Simulation summary

| compound | space group | case | functional | remark | surface energy γ [J/m²] | observed |
|---|---|---|---|---|---|---|
| MgZnSe2 | P3m1 | (11-20) surface, 4.1 Å film | SevenNet-l3i5 (machine-learned potential) | - | 0.31 | - |
| rhombohedral CdZnSSe | R3m, #160 | (112̄0) surface, 8.1 Å film | PBEsol | - | 0.40 | - |
| WTiO4 | Cmmm | (100) surface, 13.3 Å film | PBEsol | - | 0.94 | - |
| cotunnite HfO₂ | Pnma, #62 | (001) surface, 6.5 Å film | r2SCAN | - | 1.11 | - |
| B31 NiSi | - | (001) surface, 11.2 Å film | AM05 | doubtful: it includes the strain energy of another functional's geometry | 2.21 | - |
| tetragonal RuAl₂ | I4/mmm, #139 | (100) surface, 6.2 Å film | PBEsol | - | 2.68 | - |
| InScNBi | P3m1 | (11-20) surface, 3.6 Å film | revPBE | doubtful: it includes the strain energy of another functional's geometry | 0.02 | - |
| CdHgSSe | P3m1 | (11-20) surface, 8.6 Å film | Stillinger-Weber (force field) | - | 0.72 | - |
| monoclinic TiGeSi | C2/c, #15 | (001) surface, 6.5 Å film | PBEsol | - | 1.93 | - |
| tetragonal EuPd₂Si₂ | I4/mmm, #139 | (100) surface, 4.2 Å film | PW91 | doubtful: it includes the strain energy of another functional's geometry | 1.06 | - |
| Cd2HgS2Se | P3m1 | (11-20) surface, 4.3 Å film | MS2 | doubtful: it includes the strain energy of another functional's geometry | 0.26 | - |
| rhombohedral Li₂Zn₂PAs | R3m, #160 | (112̄0) surface, 4.1 Å film | PBE | - | 0.44 | - |
| hexagonal KSnAs | P6₃mc, #186 | (101̄0) surface, 3.6 Å film | PBEsol | - | 0.44 | - |
| rhombohedral B₂NP | R3m, #160 | (112̄0) surface, 5.8 Å film | PET-OMAD-S (machine-learned potential) | - | 0.38 | - |
| trigonal InGa₂Al₃Sb₆ | P31m, #157 | (101̄0) surface, 6.7 Å film | PBE | - | 0.44 | - |
| rock salt HfC | - | (001) surface, 4.6 Å film | PBE | doubtful: it includes the strain energy of another functional's geometry | 1.88 | HfC (phase not stated): mean surface energy 1.825 J/m² (1773 K, multiphase equilibrium) |